First-principles data

We ran DFT-LDA on ordered Ti3Te0.5Se1.5 (Amm2, no. 38) (remark: doubtful: it includes the strain energy of another functional's geometry) and found that its heat of formation is -0.87 eV/atom.
We ran MACE-MPA-0 (machine-learned potential) on Zr2Ru3GeSi3 (Amm2, no. 38) and found that its heat of formation is -0.63 eV/atom.
We ran r2SCAN+rVV10 on ZnIn4P4Se (R3m, no. 160) and found that its heat of formation is -0.43 eV/atom.
We ran LAK on ordered Pd4AuAl0.5In0.5 (P-1, no. 2) (remark: doubtful: it includes the strain energy of another functional's geometry) and found that its heat of formation is -0.31 eV/atom.
When ordered Rb2Se0.5Te0.5 (R-3m, no. 166) is calculated with vdW-DF3-opt1, the heat of formation is -1.08 eV/atom.
We ran DFT (PBEsol) on Sc2CS (I-42d, no. 122) and found that its heat of formation is -1.02 eV/atom.
We ran DFT-LDA on AlGaP2O8 (C2) and found that its heat of formation is -2.71 eV/atom.
Experimentally, ZnWO4 (sanmartinite, P2/c) has a formation enthalpy of -294.6 kcal/mol (298 K). We ran DFT-LDA on ZnWO4 (C2/c) (remark: doubtful: it includes the strain energy of another functional's geometry) and found that its heat of formation is -2.15 eV/atom.
When MoTi4C5 (I4/m, no. 87) is calculated with DFT (PBEsol), the heat of formation is -0.80 eV/atom.
When MgCdPt2In2 (P-4m2) is calculated with PET-OMAD-S (machine-learned potential), the heat of formation is -0.45 eV/atom.
When Sc4AuZn3 (P4/mmm, no. 123) is calculated with HSE06 hybrid DFT, the heat of formation is -0.53 eV/atom.
We ran HSE06 hybrid DFT on ordered Cs0.5K0.5NaTe (P4mm, no. 99) and found that its heat of formation is -1.12 eV/atom.